Calculations on a Hf-on-Zr substitution complexed with interstitial H in monoclinic ZrO2 (P21/c, no. 14) (charge -1) with r2SCAN (remark: such values missed their lab check) yield an initial-state ΔBE(O 1s) vs. defect-free crystal (single atom at r = 0.6 Å from defect center) of -0.47 eV, an initial-state ΔBE(O 1s) vs. defect-free crystal (single atom at r = 2.2 Å from defect center) of -0.09 eV, an initial-state ΔBE(O 1s) vs. defect-free crystal (single atom at r = 2.3 Å from defect center) of -0.29 eV, an initial-state ΔBE(O 1s) vs. defect-free crystal (single atom at r = 2.4 Å from defect center) of -0.30 eV, an initial-state ΔBE(O 1s) vs. defect-free crystal (single atom at r = 2.9 Å from defect center) of -0.21 eV and an initial-state ΔBE(O 1s) vs. defect-free crystal (single atom at r = 3.0 Å from defect center) of -0.08 eV.